Computed values

Compound & Symmetry & System & Functional & Work function φ [eV] \\
\hline
MoWTa$_{6}$(100) & I4/mmm, #139 & slab thickness = 9.1 Å & DFT (PBEsol) & 4.8 \\